DFT results

With r2SCAN, we obtain for ThPd3Al2 [P6/mmm] a cell volume per atom of 18.0 Å³ per atom. Calculations on CrVO5 [Pmn2_1] with r2SCAN+U yield a cell volume per atom of 13.0 Å³ per atom. Calculations on NdRhSi3 [I4mm] with r2SCAN yield a cell volume per atom of 17.5 Å³ per atom. With PBEsol, we obtain for RaSr2TeO6 [R3] a cell volume per atom of 15.6 Å³ per atom.